Calculated properties

[r2SCAN+rVV10] SnZn3Se5 (#4): net magnetization = 0.00 μ_B/atom
[PBEsol] Mo4CH2 (#55): bulk elastic modulus = 290 GPa
[r2SCAN+rVV10] Pt3P4 (#29): formation energy = -0.57 eV per atom
[r2SCAN] NiCrGdSmSi4 (#59), (102) facet: vacuum work function = 3.26 eV
[r2SCAN+DMFT at 600 K with a fixed double counting] MnTa4C5 (#166), double counting: fixed, bands: r2scan, kelvin: 600: magnetic-ion contribution to the states at the poorer edge of the DMFT gap (0 if there is no gap or a wide band sets it) = 0.00 %
[r2SCAN] MoYSe3 (#12): net magnetization = 0.00 μ_B/atom
[PBEsol+U+V] tetragonal Rh2CuO4, element: Rh: average U value from linear response theory = 6.24 eV, average metal–ligand intersite Hubbard V from linear response = 1.02 eV, d character of the VBM (PBEsol+U+V) = 39 %
[r2SCAN+U] MoNbBa2O6 (#225): magnetic polarization J = 0.00 T, lowest energy among non-FM spin configurations, referenced to FM = -71.7 meV per magnetic atom
[r2SCAN] CoLi2 (#166): formation energy = 0.17 eV per atom
[r2SCAN] ScMg4PS4 (#87): net magnetization = 0.00 μ_B/atom
[r2SCAN] NiHf2Ge (#11): net magnetization = 0.00 μ_B/atom
[r2SCAN] Ga5NiSr2Si (#51): density = 5.40 g/cc, formation energy with respect to competing phases = 43 meV atom⁻¹, crystal binding energy relative to isolated atoms = 3.51 eV per atom, density of states at the Fermi level = 0.33 per eV per atom
[r2SCAN] NiBa5O2 (#2): formation energy = -1.30 eV per atom
[r2SCAN+rVV10] Ga2Ge2O12C2 (#5): theoretical E_gap = 3.53 eV
[r2SCAN] Tc4Ti6Sr15O35 (#71): net magnetization = 0.00 μ_B/atom
[r2SCAN+rVV10] SrP2O6 (P21): net magnetization = 0.00 μ_B/atom
[r2SCAN+rVV10] LaAsS (Pnma): net magnetization = 0.00 μ_B/atom
[r2SCAN] Ru4Co3AgO12 (#204): shear modulus = 72 GPa, elastic modulus (E) = 197 GPa
[r2SCAN+U] CrAuCuO5 (#57) (remark: the magnetic order is undecided): maximum local moment m_max = 0.87 μ_B, magnetic polarization J = 0.00 T, lowest energy among non-FM spin configurations, referenced to FM = -8 meV per magnetic atom
[r2SCAN] KOsBeH7 (P63mc): cell volume per atom = 11.2 A^3/atom
[HSE06] SiC2F8 (#5): theoretical E_gap = 8.27 eV
[r2SCAN+U] Mo19O49 (#1): cell volume per atom = 17.7 A^3/atom
[r2SCAN] RuZrO4 (#18): bulk elastic modulus = 223 GPa
[r2SCAN+rVV10] TaGa2Se5 (#194): cell volume per atom = 22.2 A^3/atom